First-principles data

[r2SCAN+rVV10] amorphous Si3N4 with 4.3 NH2 and 4.3 NH per nm², Si atom (in a molecule with no bond to the surface; bonded to 2 N and 2 C) of intact adsorbed SiMe2(NMe2)2, coverage 0.86 per nm² (remark: one small patch, and a learned potential made the glass; the surface is metastable, as it has a lower form): minimum Si–N bond length = 1.72 Å, length of the longest silicon–nitrogen bond = 1.76 Å, minimum Si–C bond length = 1.86 Å, length of the longest silicon–carbon bond = 1.87 Å, height above the topmost non-hydrogen atom of the adsorbate-free surface = 2.2 Å